Calculated properties

With r²SCAN+rVV10 shifted to the HSE06 gap, we obtain for Cs2CaCe2Se6 (C2/m) a long-wavelength refractive index of 2.33, an ε_inf of 5.43, a n(589 nm) of 2.82, an optical anisotropy Δn in the long-wavelength limit of 0.226, an optical anisotropy Δn (589 nm) of 0.599 and a direct optical absorption onset E_onset at 1 μm⁻¹ of 2.18 eV.